underdense amorphous InGaZnO4 of density 5.53 g/cm³, In atom (bonded to 5 O; 3.84 Å from the defect) at an O vacancy (charge +2; the missing O was bonded to 3 In; nearest metals In at 2.3 Å, In at 2.4 Å, In at 3.0 Å, Ga at 3.5 Å and In at 3.6 Å); r2SCAN (remark: not checked against measurements; a learned potential made the glass; includes a lasting rearrangement of the glass; without the cell's charged background, about 0.2 eV higher per unit of positive charge; with the core hole its sign may differ); initial-state In 1s core-level shift (CLS) from the mean In binding energy in the defect-free film: -0.06 eV; change in the atom's initial-state In 1s binding energy on introducing the defect: -0.09 eV
In-Zn-O in the amorphous phase (In:Zn at. ratio 1:1), In atom (bonded to 4 O; to 5 O without the defect; 2.71 Å from the defect) at an O vacancy (charge +2; the missing O was bonded to 3 In and 1 Zn; nearest metals Zn at 2.1 Å, In at 2.2 Å, In at 2.5 Å, In at 2.7 Å and Zn at 3.4 Å); r2SCAN (remark: not checked against measurements; a learned potential made the glass; without the cell's charged background, about 0.2 eV higher per unit of positive charge; with the core hole its sign may differ); initial-state In 1s core-level shift (CLS) from the mean In binding energy in the defect-free film: 0.28 eV; change in the atom's initial-state In 1s binding energy on introducing the defect: 0.23 eV
amorphous In-Ga-Zn oxide (In:Ga:Zn = 3:2:1), In atom (bonded to 5 O and 1 H; to 5 O without the defect; 1.97 Å from the defect) at an O vacancy holding one H (charge +1; as H on metal; the missing O was bonded to 2 In and 2 Ga; nearest metals Ga at 2.1 Å, In at 2.2 Å, In at 2.2 Å, Ga at 2.4 Å and In at 3.5 Å); r2SCAN (remark: not checked against measurements; a learned potential made the glass; without the cell's charged background, about 0.2 eV higher per unit of positive charge; with the core hole its sign may differ); initial-state In 1s core-level shift (CLS) from the mean In binding energy in the defect-free film: 0.38 eV; change in the atom's initial-state In 1s binding energy on introducing the defect: 0.41 eV
amorphous In-Ga-Zn oxide (In:Ga:Zn = 3:1:1), In atom (bonded to 5 O; 3.67 Å from the defect) at an O vacancy holding two H (charge 0; as two H on metals; the missing O was bonded to 3 In and 1 Ga; nearest metals Ga at 1.8 Å, In at 2.3 Å, In at 2.7 Å, In at 2.7 Å and In at 3.4 Å); r2SCAN (remark: not checked against measurements; a learned potential made the glass; with the core hole its sign may differ); initial-state In 1s core-level shift (CLS) from the mean In binding energy in the defect-free film: 0.22 eV; change in the atom's initial-state In 1s binding energy on introducing the defect: 0.10 eV
amorphous In2O3 (a-In2O3), In atom (bonded to 5 O and 1 H; to 6 O without the defect; 2.34 Å from the defect) at an O vacancy holding two H (charge +2; as one H on metal and a hydroxyl; the missing O was bonded to 4 In; nearest metals In at 1.9 Å, In at 2.2 Å, In at 2.3 Å, In at 2.5 Å and In at 3.7 Å); r2SCAN (remark: not checked against measurements; a learned potential made the glass; without the cell's charged background, about 0.2 eV higher per unit of positive charge; with the core hole its sign may differ); initial-state In 1s core-level shift (CLS) from the mean In binding energy in the defect-free film: 0.20 eV; change in the atom's initial-state In 1s binding energy on introducing the defect: 0.46 eV
In-Zn-O in the amorphous phase (In:Zn at. ratio 2:1), In atom (with a share of the trapped electrons; neighbours O at 2.21, 2.22, 2.25 and 2.36 Å; nearest metal Zn at 2.72 Å; 1.84 Å from the defect) at an O vacancy holding one H (charge -1; as H on metal; the missing O was bonded to 3 In and 1 Zn; nearest metals Zn at 1.8 Å, In at 1.8 Å, In at 2.2 Å, Zn at 2.9 Å and In at 3.2 Å); r2SCAN (remark: not checked against measurements; a learned potential made the glass; it may ionize in a larger cell; metals trap two of the electrons, and in HSE06 such forms are almost never as stable as charge +1; without the cell's charged background, about 0.2 eV higher per unit of positive charge; with the core hole its sign may differ); initial-state In 1s core-level shift (CLS) from the mean In binding energy in the defect-free film: 0.42 eV; change in the atom's initial-state In 1s binding energy on introducing the defect: 0.13 eV
amorphous In-Ga-Zn oxide (In:Ga:Zn = 2:1:3), In atom (bonded to 5 O; 3.98 Å from the defect) at an O vacancy (charge +2; the missing O was bonded to 2 In and 2 Zn; nearest metals Zn at 2.5 Å, Zn at 2.5 Å, In at 2.5 Å, In at 3.0 Å and Zn at 3.1 Å); r2SCAN (remark: not checked against measurements; a learned potential made the glass; without the cell's charged background, about 0.2 eV higher per unit of positive charge; with the core hole its sign may differ); initial-state In 1s core-level shift (CLS) from the mean In binding energy in the defect-free film: 0.22 eV; change in the atom's initial-state In 1s binding energy on introducing the defect: -0.08 eV
In-Zn-O in the amorphous phase (In:Zn at. ratio 5:1), In atom (bonded to 6 O; 3.93 Å from the defect) at interstitial H (charge +1; as a hydroxyl; nearest metals In at 2.6 Å, In at 2.7 Å, In at 2.7 Å, In at 2.8 Å and In at 3.0 Å); r2SCAN (remark: not checked against measurements; a learned potential made the glass; without the cell's charged background, about 0.2 eV higher per unit of positive charge; with the core hole its sign may differ); initial-state In 1s core-level shift (CLS) from the mean In binding energy in the defect-free film: 0.10 eV; change in the atom's initial-state In 1s binding energy on introducing the defect: 0.06 eV
a-InGaZnO (In:Ga:Zn = 4:2:3), In atom (bonded to 6 O; 3.72 Å from the defect) at interstitial H (charge -1; as a hydroxyl; nearest metals Ga at 2.4 Å, Zn at 2.5 Å, Ga at 2.8 Å, Ga at 2.9 Å and In at 3.0 Å); r2SCAN (remark: not checked against measurements; a learned potential made the glass; it may ionize in a larger cell; metals trap two of the electrons, and in HSE06 such forms are almost never as stable as charge +1; includes a lasting rearrangement of the glass; without the cell's charged background, about 0.2 eV higher per unit of positive charge; with the core hole its sign may differ); initial-state In 1s core-level shift (CLS) from the mean In binding energy in the defect-free film: -0.06 eV; change in the atom's initial-state In 1s binding energy on introducing the defect: -0.03 eV
In-Ga-O in the amorphous phase (In:Ga at. ratio 3:1), In atom (bonded to 4 O; 3.72 Å from the defect) at interstitial H (charge -1; as H on metal; nearest metals In at 1.9 Å, In at 2.0 Å, In at 3.2 Å, In at 3.4 Å and In at 3.5 Å); r2SCAN (remark: not checked against measurements; a learned potential made the glass; usually not the lowest form at this charge; without the cell's charged background, about 0.2 eV higher per unit of positive charge; with the core hole its sign may differ); initial-state In 1s core-level shift (CLS) from the mean In binding energy in the defect-free film: 0.05 eV; change in the atom's initial-state In 1s binding energy on introducing the defect: -0.02 eV
a-InGaZnO (In:Ga:Zn = 3:1:2), In atom (bonded to 6 O; 3.16 Å from the defect) at interstitial H (charge -1; as H on metal; nearest metals Zn at 1.6 Å, In at 2.1 Å, Zn at 2.6 Å, Zn at 2.7 Å and Zn at 3.1 Å); r2SCAN (remark: not checked against measurements; a learned potential made the glass; usually not the lowest form at this charge; without the cell's charged background, about 0.2 eV higher per unit of positive charge; with the core hole its sign may differ); initial-state In 1s core-level shift (CLS) from the mean In binding energy in the defect-free film: -0.25 eV; change in the atom's initial-state In 1s binding energy on introducing the defect: 0.06 eV
amorphous In-Ga-Zn oxide (In:Ga:Zn = 10:1:1), In atom (bonded to 5 O; 3.85 Å from the defect) at an O vacancy holding two H (charge +2; as one H on metal and a hydroxyl; the missing O was bonded to 3 In and 1 Zn; nearest metals In at 1.9 Å, In at 2.3 Å, Zn at 2.6 Å, In at 2.8 Å and In at 3.4 Å); r2SCAN (remark: not checked against measurements; a learned potential made the glass; without the cell's charged background, about 0.2 eV higher per unit of positive charge; with the core hole its sign may differ); initial-state In 1s core-level shift (CLS) from the mean In binding energy in the defect-free film: 0.04 eV; change in the atom's initial-state In 1s binding energy on introducing the defect: 0.12 eV
a-InGaZnO (In:Ga:Zn = 4:1:1), In atom (bonded to 5 O; to 6 O without the defect; 2.43 Å from the defect) at an O vacancy holding one H (charge +1; as H on metal; the missing O was bonded to 2 In and 2 Ga; nearest metals Ga at 1.8 Å, Ga at 2.0 Å, In at 2.3 Å, In at 2.4 Å and Ga at 3.4 Å); r2SCAN (remark: not checked against measurements; a learned potential made the glass; without the cell's charged background, about 0.2 eV higher per unit of positive charge; with the core hole its sign may differ); initial-state In 1s core-level shift (CLS) from the mean In binding energy in the defect-free film: 0.60 eV; change in the atom's initial-state In 1s binding energy on introducing the defect: 0.30 eV
In-Zn-O in the amorphous phase (In:Zn at. ratio 1:3), In atom (bonded to 5 O; 3.26 Å from the defect) at interstitial H (charge +1; as a hydroxyl; nearest metals Zn at 2.4 Å, Zn at 2.4 Å, Zn at 2.5 Å, Zn at 2.9 Å and Zn at 2.9 Å); r2SCAN (remark: not checked against measurements; a learned potential made the glass; without the cell's charged background, about 0.2 eV higher per unit of positive charge; with the core hole its sign may differ); initial-state In 1s core-level shift (CLS) from the mean In binding energy in the defect-free film: 0.25 eV; change in the atom's initial-state In 1s binding energy on introducing the defect: 0.08 eV
a-InGaZnO (In:Ga:Zn = 5:1:3), In atom (neighbours O at 2.10, 2.10, 2.13, 2.22 and 2.23 Å; H at 2.02 Å; nearest metal Zn at 3.26 Å; 2.02 Å from the defect) at interstitial H (charge -1; as H on metal; nearest metals In at 2.0 Å, In at 2.0 Å, Zn at 2.4 Å, Zn at 2.8 Å and In at 3.6 Å); r2SCAN (remark: not checked against measurements; a learned potential made the glass; usually not the lowest form at this charge; without the cell's charged background, about 0.2 eV higher per unit of positive charge; with the core hole its sign may differ); initial-state In 1s core-level shift (CLS) from the mean In binding energy in the defect-free film: -0.29 eV; change in the atom's initial-state In 1s binding energy on introducing the defect: 0.12 eV
In-Ga-O in the amorphous phase (In:Ga at. ratio 1:1), In atom (bonded to 6 O; 3.52 Å from the defect) at an O vacancy holding two H (charge +2; as one H on metal and a hydroxyl; the missing O was bonded to 1 In and 2 Ga; nearest metals Ga at 1.6 Å, In at 2.1 Å, Ga at 2.7 Å, Ga at 3.0 Å and In at 3.2 Å); r2SCAN (remark: not checked against measurements; a learned potential made the glass; without the cell's charged background, about 0.2 eV higher per unit of positive charge; with the core hole its sign may differ); initial-state In 1s core-level shift (CLS) from the mean In binding energy in the defect-free film: -0.20 eV; change in the atom's initial-state In 1s binding energy on introducing the defect: 0.04 eV